Calculated properties

1. (101)-oriented α-cristobalite SiO2 with 4.9 single surface silanol groups per square nanometer, etch step (*O)3SnF + HF(g) → (*O)2SnF2···*OH (HF adding across the Sn-O back bond; Sn in place of the reacting Si atom), 1.63 nm² cell: r²SCAN+rVV10 zero-point correction to the transition-state energy (relative to the separated reactants) 0.01 eV, zero-point correction to the reaction energy (from the separated reactants to the product) 0.11 eV